First-principles data

Formula; Space group; Case; Method; Remark; Result
tetragonal InAu2Ti3; P4/mmm; under 4 GPa; r2SCAN-L; doubtful; max. atomic spin moment m_s 0.677 μ_B
orthorhombic PdBaS2; Cmcm; -1% isotropic strain within the (001) plane; r²SCAN; -; volume 25.5 Å³ per atom